SrZn3In9 (C2/m) | r2SCAN meta-GGA | density of states at the Fermi energy 0.38 per eV per atom